DFT results

With rev-vdW-DF2, we obtain for the band of the wag of NH2 bonded to Hf and Si (the 3rd highest in wavenumber of 3 such; one mode per cell) at the reacting site after the step N-HfCl3* + N2H4 → N-HfCl2(NHNH2)* + HCl (earlier: HfCl4 binds at N-H and loses Cl as HCl) on (0001) surface of β-Si3N4 bearing 6.0 NH2 and 6.0 NH per square nanometer (cell area 1.5 nm²) (remark: such values missed their lab check in r2SCAN+rVV10; the product may have lower forms; less sure, as it couples to atoms that were held) a harmonic wavenumber of 736 cm-1.
Calculations on the gas-phase reaction Pt(CH3)2(COD) + SiH(CH3)3 → PtH(CH3)(COD) + Si(CH3)4 (cod: 1,5-cyclooctadiene) with transition-state theory with Eckart tunneling on PW6B95-D3(BJ)//ωB97X-D3(BJ) (remark: not checked against measurements; part of the path wasn't followed, so the barrier may be higher) yield a log10 of the rate constant in cm³ molecule⁻¹ s⁻¹ (100 °C, high-pressure limit) of -27.3, a log10 of the rate constant in cm³ molecule⁻¹ s⁻¹ (200 °C, high-pressure limit) of -25.0, a log10 of the rate constant in cm³ molecule⁻¹ s⁻¹ (300 °C, high-pressure limit) of -23.4 and a log10 of the rate constant in cm³ molecule⁻¹ s⁻¹ (400 °C, high-pressure limit) of -22.3.
Calculations on an extra Sc atom in organosilicate glass (SiCOH) with one methyl group to each Si (charge +1, Fermi level at mid-gap, mean over cells' lowest sites) with PBEsol on r²SCAN geometries (remark: not checked against measurements; the glass is a bond-switching model) yield a solution energy (against bulk Sc) of -0.20 eV and a solution energy (against a free Sc atom) of -4.73 eV.
With PBEsol on HSE06 geometries, we obtain for Ti on Hf's site next to interstitial N in monoclinic HfO2 [P21/c] (charge +2, spin 1/2, about C1 symmetry, nucleus: Hf with 7 O at 2.06 to 2.28 Å and 1 N at 2.43 Å, 2.43 Å from the atom with the most spin) a net spin on the atom (in its Voronoi cell) of -0.005 electrons.
Calculations on a vacuum-separated ZrO2 (100) slab containing 6 cation planes and constructed from the non-centrosymmetric orthorhombic structure (space group Pca2_1) (c-axis polarization, clean 1×2 cell, 1 substitutional Ta on Zr and 1 substitutional N on O per 51 Å² cell, dopants in the second layer of cations) with r²SCAN+rVV10 (remark: not checked against measurements; the doped film is only metastable) yield a solution energy (taking up monoclinic TaON and giving off monoclinic ZrO2) of 0.388 eV per Ta and a change on doping in the vacuum-level step (face near the dopants minus far face) of -0.07 eV.
Calculations on SiH3SiH2 adsorbed on (110)-oriented molybdenum after prior adsorption of 2.3 C₅H₅ groups per nm² (surface cell area 1.75 nm²) with rev-vdW-DF2 (remark: an adsorbate has partly split; an adsorbed state may be short-lived) yield a shortest bond from adsorbate Si to surface Mo of 2.50 Å, a shortest bond from adsorbate H to surface Mo of 1.84 Å, a longest Si-H bond length within the adsorbate of 1.72 Å and a Si-Si bond length within the adsorbate of 2.82 Å.
With PBEsol, we obtain for randomly placed Ru atoms on Al sites in AlRu [Pm-3m] (11.8 per 100 lattice sites, i.e. 24% of the Al sublattice, ferromagnetic initialization) a density of states at the Fermi level of 0.66 states/(eV atom).
Calculations on the reaction CH3CH2I* → CH3CHI* + H* on Ru(0001) precovered with 2.0 CH2CHCHCH2 per nm² (1.02 nm² cell) with harmonic transition-state theory on r²SCAN+rVV10//rev-vdW-DF2 (remark: the same calculation in rev-vdW-DF2 missed its lab check on clean surfaces' barriers; any barrier to entering the layer is left out; only an estimate, as no saddle converged; further bonds break past the saddle) yield a log10 of the reaction probability per collision from the gas (300 °C, if the layer doesn't block it) of -3.1.